First-principles data

crystal	space group	case	method	result
MoS2	P63/mmc	2H polytype, in shear on (10-10) along [-12-10], other stresses relaxed	r2SCAN+rVV10	gap between the layers (at 0% shear strain) 3.103 Å; gap between the layers (at 1.4% shear strain) 3.102 Å; gap between the layers (at 3.5% shear strain) 3.102 Å; gap between the layers (at 7% shear strain) 3.099 Å; gap between the layers (at 10.5% shear strain) 3.096 Å; gap between the layers (at 14% shear strain) 3.090 Å
trigonal HfS2	P-3m1	1T, uniaxial stress, tensile along [0001], other stress components fully relaxed	r2SCAN+rVV10	gap between the layers (at 0% tensile strain) 3.000 Å; gap between the layers (at 1% tensile strain) 3.054 Å; gap between the layers (at 2.5% tensile strain) 3.137 Å; gap between the layers (at 5% tensile strain) 3.279 Å; gap between the layers (at 7.5% tensile strain) 3.424 Å; gap between the layers (at 8.8% tensile strain) 3.496 Å